Task: estimate the PBEsol result for trigonal GaAlNAs in P3m1.
Answer: average volume per atom 16.1 Å3/atom

Task: estimate the PBE+U result for Na2AgCrO3 in P-1.
Answer: average volume per atom 13.4 Å3/atom